1. Bi2Sr2O7 (C2/m): HSE06 hybrid DFT ⟨d⟩ from the Bi site to its 4 NNs 1.997 Å
2. BiCuCs2Cl6 (I4/mmm), constrained to the Cs2CuAuCl6 lattice: GGA-PBEsol ⟨d⟩ from the Bi site to its 4 NNs 2.671 Å